First-principles data

crystal & space group & functional & electronic density of states N(E$_{F}$) with SO coupling [per eV per atom] & atomization energy per atom with SOC [eV per atom] \\
\hline
Hf$_{2}$MnIr & Fm$\bar{3}$m, #225 & r²SCAN & 0.10 & 6.04 \\